crystal	case	theory	remark	isotropic static electronic polarizability [Å³]
gaseous FeCpMe(CO)2	name: dicarbonyl(cyclopentadienyl)(methyl)iron	ωB97M-V without VV10//ωB97X-D3(BJ)	not checked against measurements	17.7
gaseous Zr(NMe2)3(SMe)	name: tris(dimethylamido)(methanethiolato)zirconium	ωB97M-V without VV10//ωB97X-D3(BJ)	not checked against measurements	27.6